[DFT-r2SCAN] O vacancy with 2 added H atoms near the amorphous ZrO2/amorphous Al2O3 interface, in the amorphous Al2O3, 0.1 Å away from interface 1 (remark: one site in one model; a metastable level in HSE06; the same calculation in HSE06 missed its lab check): trap energy ET − EV for the +1/0 transition, with respect to the a-ZrO2 valence band = 2.06 eV